Calculated properties

With BEEF-vdW, we obtain for Sr2CaBN3 (No. 123) a formation energy from the elements of -1.01 eV per atom.
With RPA@PBEsol, we obtain for CrTiF5 (No. 71) (remark: doubtful: it includes the strain energy of another functional's geometry) a formation energy from the elements of -2.91 eV per atom.